First-principles data

titanium molybdenum carbide Ti3MoC4 in R-3m by r²SCAN → magnetic moment per atom 0.00 μ_B/atom